WC predicts that LaAg$_{2}$Au$_{2}$In (Imm2, #44) has a calculated E$_{gap}$ of 0.00 eV.
HSE06 predicts that LaCdAsO (P4/nmm, #129) (cell parameters taken from LaZnAsO) has a calculated E$_{gap}$ of 1.98 eV.